Calculated properties

With r²SCAN, we obtain for the (-112) surface of Bi8Zr3Ti5O28 [P1] a surface energy σ of 0.78 J/m^2.
With r²SCAN, we obtain for rhombohedral Ca2BN2Cl(0001) [R-3m, rhombohedral] a surface energy σ of 0.58 J/m^2.
With r²SCAN, we obtain for the (113) surface of MgZnBr4 [P2/m] a surface energy σ of 0.12 J/m^2.
With r²SCAN, we obtain for the (11-22) surface of WC-type VN [P-6m2] a surface energy σ of 3.36 J/m^2.